Simulation summary

Na3AlP2 in Ibam was studied in time-dependent r²SCAN, where its TDDFT principal electron energy-loss peak position equals 13.4 eV. Within time-dependent r²SCAN, triclinic V<sub>2</sub>Si<sub>2</sub>O<sub>7</sub> in P-1, triclinic is found to have a TDDFT principal electron energy-loss peak position of 26.2 eV. Within time-dependent r²SCAN, GeMoO4 in C2/m is found to have a TDDFT principal electron energy-loss peak position of 26.6 eV. Within time-dependent r²SCAN, Al3BP4 in P-43m is found to have a TDDFT principal electron energy-loss peak position of 17.8 eV.